Simulation summary

Within DFT (PBEsol), Ge diffusion along the Σ5(310)[001] symmetric tilt GB in bcc Mo (remark: the same calculation in r2SCAN missed its lab check) is found to have an energy penalty for substitutional occupancy by Ge relative to its most stable state there of 0.00 eV and a relative energy of the Ge interstitial or interstitialcy, referenced to the most stable Ge state there of 1.05 eV.